{"compound": "RhPt3", "space_group": "R-3m", "system": "(11-20) surface, 8.2 Å film", "method": "DFT-PBEsol", "surface energy per unit area [J m-2]": 2.4}
{"compound": "(001) monoclinic CsAu2F7 surface", "space_group": "C2/c, No. 15", "system": "12.6 Å film", "method": "HISS+SOC", "calculated min. direct gap [eV]": 5.053}
{"compound": "tetragonal KCdBi", "space_group": "P4/nmm, No. 129", "method": "PET-OMAD-S (machine-learned potential)", "Hill shear modulus [GPa]": 11.51, "aggregate Young's modulus Y (VRH) [GPa]": 29.07, "single-crystal elastic constant C11 [GPa]": 44.65, "single-crystal elastic constant C12 [GPa]": 11.80, "single-crystal elastic constant C13 [GPa]": 11.56, "single-crystal elastic constant C33 [GPa]": 28.72}
{"compound": "orthorhombic Ta2NiPd3Au2", "space_group": "C222, No. 21", "method": "DFT-r2SCAN", "E_f [eV per atom]": -0.3}
{"compound": "cubic ScTiIrNi", "space_group": "F-43m, No. 216", "method": "HISS+SOC", "near-Fermi-level density of states (DOS, window half-width ≈ 0.2 eV) [states/eV per atom]": 0.459, "⟨vF⟩ [10⁵ m/s]": 4.760}
{"compound": "Heusler MnCo2Ge", "method": "OFR2", "near-Fermi-level density of states (DOS, window half-width ≈ 0.4 eV) [states/eV per atom]": 0.353, "near-EF spin polarization [%]": 84.37, "max. atomic spin moment ms [Bohr magnetons]": 3.091, "experiment": "ordered moment 3.61 μB (for Mn, spin moment, neutron scattering)"}
{"compound": "cubic NiSn2", "space_group": "Fm-3m, No. 225", "system": "neutral native nickel interstitial (Ni(i)), 24-atom cell, Ni-rich", "method": "rev-vdW-DF2", "remark": "doubtful: it includes the strain energy of another functional's geometry", "E_form [eV]": 1.1}
{"compound": "(10-10) hexagonal Pd6Ge2S surface", "space_group": "P-62m, No. 189", "system": "17.9 Å film", "method": "DFT-r2SCAN", "near-Fermi-level density of states (DOS, window half-width ≈ 0.2 eV) [states/eV per atom]": 0.408}